compound & system & method & remark & result \\
\hline
OH-terminated amorphous InGaZnO$_4$ (6.9 OH nm⁻²) & C atom (in C2H5; bonded to 3 H and C) of reacted AlEt3 (split into C4H10Al (on O) and C2H5 (on Ga)), 0.86 nm⁻² coverage & PBEsol ΔSCF on r2SCAN+rVV10 geometries & not checked against measurements; one small patch, and a learned potential made the glass; the surface is metastable, as it has a lower form; other products may be lower & ΔE$_B$(C 1s) relative to C bound to 3 H and C in the free Al(C2H5)3 molecule -0.78 eV \\
elementary step AlH$_2$Br* → AlH$_2$* + Br* on the Al-terminated (110) surface of γ-TiAl & - & harmonic transition-state theory on RPBE//rev-vdW-DF2 & a bond is so stretched that an adsorbate may be little more than its pieces & 200 °C forward rate constant, log10(k/s⁻¹) 8.2; 300 °C forward rate constant, log10(k/s⁻¹) 9.0; 400 °C forward rate constant, log10(k/s⁻¹) 9.6 \\
SiMe3F adsorbed on bare TiN(100) & coverage 0.86 per nm², intact & r2SCAN+rVV10 & - & shortest bond length between an F atom of the adsorbate and an Ti atom of the surface 2.28 Å; largest change in Si-F bond length on adsorption 0.028 Å \\
aqueous cleavage of the Si-O bond of Si(OH)-O at a corner of the prism Si6O9, on the edge between its two triangles, whose other corners bear H (a cluster model of SiO2) by water (helped by H3PO4) & microsolvated by 3 extra waters, 1 mol/L etchant, associative route & ωB97M-V/SMD//B3LYP-D4 & this method missed its lab check & gas-phase electronic energy component of the Gibbs free energy of activation at 25 °C 6.4 kJ/mol; continuum solvation component of the Gibbs free energy barrier at 25 °C 34.6 kJ/mol; ZPE correction to the activation free energy at 25 °C -2.4 kJ/mol; thermal enthalpy term in the activation free energy at 25 °C -4.4 kJ/mol; entropy correction (-TΔS) to the Gibbs activation energy at 25 °C 68.3 kJ/mol \\